DFT results

Q: What does DFT-r2SCAN give for LiZnF3 (space group R3c)?
A: The volume is 10 Å³/atom.

Q: What does DFT-r2SCAN give for monoclinic Sr2GeO4 (space group P21/c, #14) (remark: without LO-TO splitting)?
A: The top optical phonon is 800 cm-1.

Q: What does r2SCAN+U give for monoclinic Mo2LaO6 (space group P21, #4)?
A: The net moment is 0.0 μB/atom.

Q: What does DFT-r2SCAN give for calcium ferrite-type Al2MgO4?
A: The bulk modulus is 216 GPa.
Experiment gives it a bulk modulus of 213 GPa (calcium ferrite type, equation-of-state fit, K' fixed to 4).

Q: What does DFT-r2SCAN give for tetragonal ordered InSb0.5P0.5 (space group I-42d, #122)?
A: The density is 5.28 g/cm³, the energy above competing phases is 26 meV/atom and the cohesive energy is 2.97 eV/atom.

Q: What does Boltzmann equation in the hybrid HSE06 give for Ni2Mn3O8 (space group C2/m) (remark: without scattering by spins)?
A: The ratio of the best direction's lattice thermal conductivity to the worst's at 300 K by the Boltzmann equation in HSE06 is 1.95, the lattice thermal conductivity in its worst direction at 300 K by the Boltzmann equation in HSE06 is 16.15 W/(m K) and the mean lattice thermal conductivity in HSE06 at 300 K is 25.7 W/(m K).

Task: estimate the the bands' velocities (r2SCAN, with PBEsol's spin-orbit correction) result for Sc2Hf3N4 (space group P-3m1).
Answer: plasma energy in r2SCAN 3.02 eV

Q: What does r2SCAN+rVV10 give for orthorhombic ZnSr2SbP (space group Cmc21, #36)?
A: The volume is 29 Å³/atom.

Task: estimate the DFT-r2SCAN result for cubic BiAuSr2 (space group Fm-3m, #225).
Answer: electron-phonon coupling λ with 0.1 electrons per atom in r2SCAN 0.56, logarithmic mean energy of the phonons that couple with 0.1 electrons per atom in r2SCAN 6.1 meV, superconducting temperature by anisotropic theory with 0.1 electrons per atom in r2SCAN 1.3 K and superconducting temperature with 0.1 electrons per atom in r2SCAN 1.2 K

Task: estimate the r2SCAN, from the optical spectrum result for tetragonal Zr8N5 (space group P-4m2, #115).
Answer: plasma energy of the free electrons 3.18 eV

Q: What does DFT-r2SCAN give for orthorhombic HfSc3N4 (space group Cmmm, #65)?
A: The width of the clear window above the lowest plasmon is 0.86 eV, the width of the hyperbolic range of photon energy is 0.00 eV, the chroma C* is 32, the lightness L* is 34, the redness a* is -1 and the yellowness b* is -32.

Q: What does DFT-r2SCAN give for Ba5V5O14 (space group P-3m1)?
A: The volume is 14 Å³/atom.